Within PBEsol ΔSCF on r2SCAN+rVV10 geometries, a surface Hf atom (bonded to 6 O, and to O of the adsorbate; 1.1 Å below the adsorbate-free surface's top heavy atom) beside intact adsorbed H2O on clean monoclinic HfO2(001) surface (coverage 0.95 × 10¹⁴ cm⁻²) (remark: its lab check passed, but had no case like this; the surface is metastable, as it has a lower form; its calibration, in a metal, may not carry over; at best metastable, as a reacted form is lower; less sure for a transition metal in a compound) is found to have a core-level Hf 4f7/2 binding energy (from the vacuum level of the adsorbate-free surface, calibrated to one measured line) of 21.90 eV.